1. Ag3 Cu2 Sn1 (Cmmm): r²SCAN formation enthalpy 0.12 eV per atom